Calculated properties

W4AlC3 (space group P63/mmc) | LDA | electronic density of states near the Fermi level (within about 0.4 eV) 0.566 states/eV per atom
Ir6GeSi2 (space group P-6) | PET-OMAD-S (machine-learned potential) | second-order elastic constant C44 93.62 GPa | νH 0.425
NiSi2 (nickel silicide) (space group Fm-3m), -1% uniaxial strain along [001] | GFN1-xTB (tight binding) | strain energy -0.110 meV atom⁻¹ | applied uniaxial stress (σ > 0 for tension) 0.143 GPa
ZnFe2Al2O7 (space group C2/c) | PBE+U | lattice parameter a 13.10 angstrom | unit-cell parameter b 9.466 angstrom | unit cell dimension c 5.255 angstrom | β (conventional cell) 110.2 degrees